1. Ru in fcc Rh (at the Σ5 (001) twist GB), 1.38 solute atoms/nm²: RPBE (remark: the same calculation in r2SCAN missed its lab check) segregation energy from its most stable site in bulk Rh (negative if bound) (most stable site) -0.07 eV
2. SiO2 glass, one HF molecule, at one cell's bottleneck, in a ring of 9 Si and 9 O atoms, centred 2.34 Å from the nearest atom of the undisturbed glass, closest contact H to O 1.68 Å: r2SCAN on r2SCAN+rVV10 geometries (remark: not checked against measurements; a learned potential made the glass) barrier to permeation (highest point of the easiest path through the glass, relative to the free gas) 0.13 eV, barrier to diffusion (highest point of the easiest path through the glass, relative to the lowest site) 0.48 eV
3. amorphous ZnSnO3, reaction Zn-O + H2O → Zn-OH + H-O of one molecule with one Zn-O bond, at one 1.99 Å bond picked as typical, with the attacked Zn bonded to 4 O, and the leaving O to 4 Zn at angles of 90°, 109° and 113° to the bond: PBE0-D3(BJ) on r2SCAN+rVV10 geometries (remark: not checked against measurements; a learned potential made the glass; other bonds change too; the search is unsure in glasses with a metal; the energy may include a settling of the glass) energy of the molecule beside the bond before it reacts (relative to the free gas and the empty glass) -0.27 eV
4. silicon carbodiimide nitride (Aea2, no. 41), molybdenum atom occupying a carbon lattice site: HSE06 distance from the Mo atom to its nearest neighbour, N (charge -1) 1.75 Å, displacement of the Mo atom from the lattice site (charge -1) 1.23 Å, distance from the Mo atom to its nearest neighbour, N (charge -2) 1.75 Å, displacement of the Mo atom from the lattice site (charge -2) 1.29 Å, distance from the Mo atom to its nearest neighbour, N (charge -3) 1.77 Å, displacement of the Mo atom from the lattice site (charge -3) 1.24 Å
5. tetragonal SrTiO3 (I4/mcm), Os on Ti's site, charge +3, spin 1/2, about C1 symmetry, nucleus: O with 1 Os at 1.82 Å, 1 Ti at 2.21 Å and 2 Sr at 2.75 to 2.80 Å, 1.82 Å from the atom with the most spin: HSE06 (remark: some of the distortion may be the host's own) isotropic ¹⁷O hyperfine coupling a 2.10 MHz, axial ¹⁷O hyperfine coupling b (A∥ = a + 2b) -2.23 MHz, quadrupole coupling eQVzz/h of ¹⁷O -1.38 MHz, field-gradient asymmetry η 0.16, net spin on the atom (in its Voronoi cell) -0.025 electrons, net s spin on the atom (in its PAW sphere) -0.001 electrons
6. reaction RuCl2(CO)3* + Al* -> RuCl(CO)3* + AlCl* on aluminum-terminated RuAl(100) precovered with 14.9 Al/nm², A = 1.61 nm²: RPBE//rev-vdW-DF2 (remark: the surface itself rearranges; the layer is metastable; no saddle was found on the path; the clean surface's cell may differ in width) energy of the proposed path's top less that on the clean surface, both relative to the gas 0.97 eV
7. short-circuit capacitor model of (001) Hf0.5Zr0.5O2 in the monoclinic P21/c structure, contacted on both sides by IrO2(100) with O termination, 8 cation planes thick, ordered alloy, clamped to the polar phase's lattice, twofold axis a along the polar phase's long axis, rutile IrO2 strained to fit the film, abrupt single-domain model, at the wider of its two interfaces: r2SCAN+rVV10 (remark: not checked against measurements; the film reconstructed here) areal density of contacts from the film's Zr to the electrode's Ir 6.3 per nm², shortest length of contacts from the film's Zr to the electrode's Ir 2.94 Å, mean length of contacts from the film's Zr to the electrode's Ir 3.35 Å
8. wz-AlN with a cation-site Y concentration of 33.3%, (0001)-oriented film at +3% epitaxial strain, biaxial, one Al32Y16N48 special quasirandom structure, uniform switching through the hexagonal layered (h-BN-type) phase: r²SCAN spontaneous polarization (half the charge switched along c) 89.1 μC/cm²